Relaxed structures from a DFT study of these cases:
- the A step (close-packed, with a square microfacet) on the Ti-ended (111) surface of TiN (Fm-3m); unreconstructed, one layer high
- the B step (close-packed, with a triangular microfacet) on the Ti-ended (111) surface of TiN (Fm-3m); unreconstructed, one layer high
- the open step along [11-2] on the Ti-ended (111) surface of TiN (Fm-3m); unreconstructed, one layer high

They can include metastable forms, forms that only their symmetry keeps from distorting, and reference structures, such as a clean host or a free molecule. Many lattices were held, and may come from another functional.

A slab (3 N and 4 Ti atoms), relaxed in PBEsol:
7
Lattice="2.9776 0 0 1.4888 2.5786 0 0 0 19.3" pbc="T T F"
Ti 1.489 0.86 6.092
N 0 0 7.192
Ti 2.978 1.719 8.404
N 1.489 0.86 9.65
Ti 0 0 10.896
N 2.978 1.719 12.108
Ti 1.489 0.86 13.208

A slab (4 N and 5 Ti atoms), relaxed in PBEsol:
9
Lattice="2.9776 0 0 1.4888 2.5786 0 0 0 21.7" pbc="T T F"
Ti 1.489 0.86 6.104
N 0 0 7.164
Ti 2.978 1.719 8.41
N 1.489 0.86 9.647
Ti 0 0 10.85
N 2.978 1.719 12.053
Ti 1.489 0.86 13.29
N 0 0 14.536
Ti 2.978 1.719 15.596

A slab (5 N and 6 Ti atoms), relaxed in PBEsol:
11
Lattice="2.9776 0 0 1.4888 2.5786 0 0 0 24.2" pbc="T T F"
Ti 1.489 0.86 6.11
N 0 0 7.201
Ti 2.978 1.719 8.423
N 1.489 0.86 9.664
Ti 0 0 10.906
N 2.978 1.719 12.1
Ti 1.489 0.86 13.294
N 0 0 14.536
Ti 2.978 1.719 15.777
N 1.489 0.86 16.999
Ti 0 0 18.09

A slab (6 N and 7 Ti atoms), relaxed in PBEsol:
13
Lattice="2.9776 0 0 1.4888 2.5786 0 0 0 26.6" pbc="T T F"
Ti 1.489 0.86 6.108
N 0 0 7.187
Ti 2.978 1.719 8.418
N 1.489 0.86 9.657
Ti 0 0 10.883
N 2.978 1.719 12.074
Ti 1.489 0.86 13.3
N 0 0 14.526
Ti 2.978 1.719 15.717
N 1.489 0.86 16.943
Ti 0 0 18.182
N 2.978 1.719 19.413
Ti 1.489 0.86 20.492

A slab (7 N and 8 Ti atoms), relaxed in PBEsol:
15
Lattice="2.9776 0 0 1.4888 2.5786 0 0 0 29" pbc="T T F"
Ti 1.489 0.86 6.086
N 0 0 7.171
Ti 2.978 1.719 8.397
N 1.489 0.86 9.638
Ti 0 0 10.874
N 2.978 1.719 12.063
Ti 1.489 0.86 13.269
N 0 0 14.5
Ti 2.978 1.719 15.731
N 1.489 0.86 16.937
Ti 0 0 18.126
N 2.978 1.719 19.362
Ti 1.489 0.86 20.603
N 0 0 21.829
Ti 2.978 1.719 22.914

A slab (8 N and 9 Ti atoms), relaxed in PBEsol:
17
Lattice="2.9776 0 0 1.4888 2.5786 0 0 0 31.4" pbc="T T F"
Ti 1.489 0.86 6.072
N 0 0 7.154
Ti 2.978 1.719 8.383
N 1.489 0.86 9.623
Ti 0 0 10.853
N 2.978 1.719 12.046
Ti 1.489 0.86 13.262
N 0 0 14.489
Ti 2.978 1.719 15.7
N 1.489 0.86 16.911
Ti 0 0 18.138
N 2.978 1.719 19.354
Ti 1.489 0.86 20.547
N 0 0 21.777
Ti 2.978 1.719 23.017
N 1.489 0.86 24.246
Ti 0 0 25.328

A slab (9 N and 10 Ti atoms), relaxed in PBEsol:
19
Lattice="2.9776 0 0 1.4888 2.5786 0 0 0 33.9" pbc="T T F"
Ti 1.489 0.86 6.107
N 0 0 7.191
Ti 2.978 1.719 8.419
N 1.489 0.86 9.659
Ti 0 0 10.893
N 2.978 1.719 12.082
Ti 1.489 0.86 13.29
N 0 0 14.522
Ti 2.978 1.719 15.745
N 1.489 0.86 16.95
Ti 0 0 18.155
N 2.978 1.719 19.378
Ti 1.489 0.86 20.61
N 0 0 21.818
Ti 2.978 1.719 23.007
N 1.489 0.86 24.241
Ti 0 0 25.481
N 2.978 1.719 26.709
Ti 1.489 0.86 27.793

A slab (10 N and 11 Ti atoms), relaxed in PBEsol:
21
Lattice="2.9776 0 0 1.4888 2.5786 0 0 0 36.3" pbc="T T F"
Ti 1.489 0.86 6.085
N 0 0 7.168
Ti 2.978 1.719 8.396
N 1.489 0.86 9.636
Ti 0 0 10.869
N 2.978 1.719 12.061
Ti 1.489 0.86 13.275
N 0 0 14.503
Ti 2.978 1.719 15.72
N 1.489 0.86 16.932
Ti 0 0 18.15
N 2.978 1.719 19.368
Ti 1.489 0.86 20.58
N 0 0 21.797
Ti 2.978 1.719 23.025
N 1.489 0.86 24.239
Ti 0 0 25.431
N 2.978 1.719 26.664
Ti 1.489 0.86 27.904
N 0 0 29.132
Ti 2.978 1.719 30.215

A slab (11 N and 12 Ti atoms), relaxed in PBEsol:
23
Lattice="2.9776 0 0 1.4888 2.5786 0 0 0 38.7" pbc="T T F"
Ti 1.489 0.86 6.075
N 0 0 7.159
Ti 2.978 1.719 8.387
N 1.489 0.86 9.627
Ti 0 0 10.86
N 2.978 1.719 12.05
Ti 1.489 0.86 13.261
N 0 0 14.491
Ti 2.978 1.719 15.712
N 1.489 0.86 16.918
Ti 0 0 18.127
N 2.978 1.719 19.35
Ti 1.489 0.86 20.573
N 0 0 21.782
Ti 2.978 1.719 22.988
N 1.489 0.86 24.209
Ti 0 0 25.439
N 2.978 1.719 26.65
Ti 1.489 0.86 27.84
N 0 0 29.073
Ti 2.978 1.719 30.313
N 1.489 0.86 31.541
Ti 0 0 32.625

A slab (19 N and 21 Ti atoms), relaxed in PBEsol:
40
Lattice="2.9776 0 0 0 7.2935 0 0 0 29.2" pbc="T T F"
Ti 0 4.807 6.193
N 1.489 3.642 6.798
Ti 1.489 7.262 6.974
N 0 6.106 7.706
Ti 0 2.522 7.77
N 1.489 1.215 8.536
Ti 1.489 4.902 8.609
Ti 0 0.02 9.423
N 0 3.642 9.452
Ti 1.489 2.404 10.28
N 1.489 6.097 10.324
N 0 1.22 11.163
Ti 0 4.839 11.164
Ti 1.489 0.01 12.035
N 1.489 3.647 12.018
Ti 0 2.452 12.892
N 0 6.071 12.868
N 1.489 1.213 13.731
Ti 1.489 4.878 13.761
Ti 0 0 14.6
N 0 3.647 14.6
Ti 1.489 2.416 15.439
N 1.489 6.08 15.469
N 0 1.222 16.332
Ti 0 4.842 16.308
N 1.489 3.646 17.182
Ti 1.489 7.283 17.165
Ti 0 2.454 18.036
N 0 6.073 18.037
N 1.489 1.196 18.876
Ti 1.489 4.89 18.92
N 0 3.651 19.748
Ti 0 7.274 19.777
Ti 1.489 2.392 20.591
N 1.489 6.078 20.664
Ti 0 4.771 21.43
N 0 1.188 21.494
Ti 1.489 0.031 22.226
N 1.489 3.652 22.402
Ti 0 2.487 23.007

A slab (13 N and 15 Ti atoms), relaxed in PBEsol:
28
Lattice="2.9776 0 0 0 7.2935 0 0 0 24" pbc="T T F"
Ti 1.489 4.802 6.178
N 0 3.642 6.778
Ti 0 7.259 6.961
N 1.489 6.106 7.685
Ti 1.489 2.523 7.757
N 0 1.215 8.51
Ti 0 4.907 8.594
Ti 1.489 0.028 9.405
N 1.489 3.64 9.432
Ti 0 2.402 10.256
N 0 6.097 10.305
N 1.489 1.225 11.149
Ti 1.489 4.825 11.143
Ti 0 0 12
N 0 3.647 12
Ti 1.489 2.469 12.857
N 1.489 6.069 12.851
N 0 1.196 13.695
Ti 0 4.892 13.744
N 1.489 3.654 14.568
Ti 1.489 7.266 14.595
Ti 0 2.386 15.406
N 0 6.079 15.49
Ti 1.489 4.771 16.243
N 1.489 1.188 16.315
Ti 0 0.035 17.039
N 0 3.651 17.222
Ti 1.489 2.492 17.822

A slab (26 N and 29 Ti atoms), relaxed in PBEsol:
55
Lattice="2.9776 0 0 1.4888 9.7626 0 0 0 30" pbc="T T F"
Ti 2.978 4.039 6.198
Ti 1.489 6.559 6.754
N 1.489 2.934 6.906
Ti 2.978 9.06 7.404
N 2.978 5.468 7.596
Ti 2.978 1.909 7.975
N 1.489 7.964 8.219
Ti 1.489 4.345 8.596
N 1.489 0.675 8.855
Ti 2.978 6.828 9.21
N 2.978 3.17 9.55
Ti 1.489 9.319 9.836
N 1.489 5.688 10.202
Ti 1.489 2.013 10.49
N 2.978 8.179 10.83
Ti 2.978 4.521 11.153
N 2.978 0.909 11.468
Ti 1.489 7.035 11.816
N 1.489 3.403 12.106
Ti 2.978 9.532 12.432
N 2.978 5.896 12.742
Ti 2.978 2.283 13.085
N 1.489 8.405 13.393
Ti 1.489 4.792 13.723
N 1.489 1.134 14.03
Ti 2.978 7.271 14.352
N 2.978 3.63 14.673
Ti 0 0 15
N 1.489 6.132 15.327
Ti 1.489 2.492 15.648
N 2.978 8.629 15.97
Ti 2.978 4.971 16.277
N 2.978 1.358 16.607
Ti 1.489 7.479 16.915
N 1.489 3.866 17.258
Ti 1.489 0.23 17.568
N 2.978 6.359 17.894
Ti 2.978 2.728 18.184
N 1.489 8.854 18.532
Ti 1.489 5.242 18.847
N 1.489 1.584 19.17
Ti 2.978 7.75 19.51
N 2.978 4.075 19.798
Ti 2.978 0.444 20.164
N 1.489 6.593 20.45
Ti 1.489 2.934 20.79
N 2.978 9.088 21.145
Ti 2.978 5.417 21.404
N 2.978 1.798 21.781
Ti 1.489 7.854 22.025
N 1.489 4.294 22.404
Ti 1.489 0.703 22.596
N 2.978 6.829 23.094
Ti 2.978 3.204 23.246
Ti 1.489 5.724 23.802

A slab (18 N and 21 Ti atoms), relaxed in PBEsol:
39
Lattice="2.9776 0 0 1.4888 9.7626 0 0 0 24.8" pbc="T T F"
Ti 1.489 4.265 6.168
Ti 2.978 6.785 6.726
N 2.978 3.163 6.878
Ti 1.489 9.291 7.373
N 1.489 5.698 7.564
Ti 1.489 2.137 7.949
N 2.978 8.196 8.183
Ti 2.978 4.58 8.566
N 2.978 0.905 8.823
Ti 1.489 7.064 9.175
N 1.489 3.396 9.516
Ti 2.978 9.548 9.806
N 2.978 5.917 10.17
Ti 2.978 2.245 10.467
N 1.489 8.408 10.802
Ti 1.489 4.738 11.123
N 1.489 1.134 11.436
Ti 2.978 7.248 11.768
N 2.978 3.634 12.081
Ti 0 0 12.4
N 1.489 6.129 12.719
Ti 1.489 2.514 13.032
N 2.978 8.628 13.364
Ti 2.978 5.024 13.677
N 2.978 1.354 13.998
Ti 1.489 7.517 14.333
N 1.489 3.846 14.63
Ti 1.489 0.214 14.994
N 2.978 6.366 15.284
Ti 2.978 2.699 15.625
N 1.489 8.858 15.977
Ti 1.489 5.182 16.234
N 1.489 1.566 16.617
Ti 2.978 7.625 16.851
N 2.978 4.065 17.236
Ti 2.978 0.472 17.427
N 1.489 6.6 17.922
Ti 1.489 2.977 18.074
Ti 2.978 5.497 18.632
